Task: estimate the r²SCAN result for Ti4IrGa (C2/m).
Answer: ρλ figure of merit along the worst transport axis 24.4 ×10⁻¹⁶ Ω m²

Q: What does r²SCAN give for SrPdN (P42/mmc)?
A: The ρλ figure of merit along the worst transport axis is 761 ×10⁻¹⁶ Ω m².

Task: estimate the r²SCAN result for ScCo2ZnGe2 (P-3m1).
Answer: ρλ figure of merit along the worst transport axis 26.2 ×10⁻¹⁶ Ω m²

Q: What does r²SCAN give for Er2CoGa8 (P4/mmm)?
A: The ρλ figure of merit along the worst transport axis is 28.5 ×10⁻¹⁶ Ω m².

Q: What does r²SCAN give for Hf5CuSn3 (P6_3/mcm)?
A: The ρλ figure of merit along the worst transport axis is 30.2 ×10⁻¹⁶ Ω m².

Q: What does r2SCAN+rVV10 give for SrPt2Bi2 (P21/m)?
A: The ρλ figure of merit along the worst transport axis is 41.5 ×10⁻¹⁶ Ω m².

Task: estimate the r²SCAN result for Hf2CrFe3 (R-3m).
Answer: ρλ figure of merit along the worst transport axis 34.3 ×10⁻¹⁶ Ω m²

Q: What does r²SCAN give for Ca2ScIn3 (Cmmm)?
A: The ρλ figure of merit along the worst transport axis is 25.1 ×10⁻¹⁶ Ω m².

Task: estimate the r²SCAN result for NbPd4Cu5 (P-1).
Answer: ρλ figure of merit along the worst transport axis 21.9 ×10⁻¹⁶ Ω m²

Q: What does r²SCAN give for Zr2MnGa (P4/mmm)?
A: The ρλ figure of merit along the worst transport axis is 58.6 ×10⁻¹⁶ Ω m².

Task: estimate the r²SCAN result for BaRh5P2 (Immm).
Answer: ρλ figure of merit along the worst transport axis 23.7 ×10⁻¹⁶ Ω m²

Q: What does r²SCAN give for VWCr14 (Cmmm)?
A: The ρλ figure of merit along the worst transport axis is 27.5 ×10⁻¹⁶ Ω m² and the current spin polarisation P is -2 %.

Task: estimate the r²SCAN result for Ca2ZnGa (P4/mmm).
Answer: ρλ figure of merit along the worst transport axis 20.3 ×10⁻¹⁶ Ω m²

Q: What does r²SCAN give for Ta2Fe (I4/mmm)?
A: The ρλ figure of merit along the worst transport axis is 21.2 ×10⁻¹⁶ Ω m² and the current spin polarisation P is -7 %.

Task: estimate the r²SCAN result for Th2Hg3Sn3 (Pmmm).
Answer: ρλ figure of merit along the worst transport axis 16.3 ×10⁻¹⁶ Ω m²

Task: estimate the r²SCAN result for Sc2MgHf2 (R-3m).
Answer: ρλ figure of merit along the worst transport axis 205 ×10⁻¹⁶ Ω m²

Task: estimate the r²SCAN result for NbRuPd2 (Pmma).
Answer: ρλ figure of merit along the worst transport axis 21.1 ×10⁻¹⁶ Ω m²

Task: estimate the r²SCAN result for MnNi2Cu (P4/mmm).
Answer: ρλ figure of merit along the worst transport axis 11.2 ×10⁻¹⁶ Ω m² and current spin polarisation P 61 %

Q: What does r²SCAN give for Nb2MoCo (P4/mmm)?
A: The ρλ figure of merit along the worst transport axis is 11.4 ×10⁻¹⁶ Ω m² and the current spin polarisation P is 13 %.

Q: What does r²SCAN give for BaMgPdZn2 (Imm2)?
A: The ρλ figure of merit along the worst transport axis is 19.9 ×10⁻¹⁶ Ω m².

Task: estimate the r²SCAN result for Mg2MoRu (P4mm).
Answer: ρλ figure of merit along the worst transport axis 91.3 ×10⁻¹⁶ Ω m²

Task: estimate the r²SCAN result for Ti3AuO (Cmcm).
Answer: ρλ figure of merit along the worst transport axis 42.7 ×10⁻¹⁶ Ω m²

Q: What does r2SCAN+rVV10 give for Ba4Se2IBr (P2/m)?
A: The ρλ figure of merit along the worst transport axis is 28.5 ×10⁻¹⁶ Ω m².

Q: What does r²SCAN give for Fe3Ni2Pd (Cmmm)?
A: The ρλ figure of merit along the worst transport axis is 9.00 ×10⁻¹⁶ Ω m² and the current spin polarisation P is 49 %.

Q: What does r²SCAN give for RaNiH4 (Cmcm)?
A: The ρλ figure of merit along the worst transport axis is 403 ×10⁻¹⁶ Ω m².

Q: What does r2SCAN+rVV10 give for Cu2SbTe2 (P6_3/mmc)?
A: The ρλ figure of merit along the worst transport axis is 19.3 ×10⁻¹⁶ Ω m².

Task: estimate the r²SCAN result for Sc4MgZn5 (P4/mmm).
Answer: ρλ figure of merit along the worst transport axis 20.6 ×10⁻¹⁶ Ω m²

Q: What does r²SCAN give for BaMg2PtSi (I4mm)?
A: The ρλ figure of merit along the worst transport axis is 31.1 ×10⁻¹⁶ Ω m².

Task: estimate the r²SCAN result for Cu8Au4Ge (Pmm2).
Answer: ρλ figure of merit along the worst transport axis 14.1 ×10⁻¹⁶ Ω m²

Task: estimate the r²SCAN result for Y6Cu2In (Immm).
Answer: ρλ figure of merit along the worst transport axis 46.8 ×10⁻¹⁶ Ω m² and current spin polarisation P 11 %

Q: What does r²SCAN give for La3V2N6 (I4/mmm)?
A: The ρλ figure of merit along the worst transport axis is 216 ×10⁻¹⁶ Ω m².

Q: What does r²SCAN give for Nb3Cr2Ru (P4/mmm)?
A: The ρλ figure of merit along the worst transport axis is 15.2 ×10⁻¹⁶ Ω m² and the current spin polarisation P is -12 %.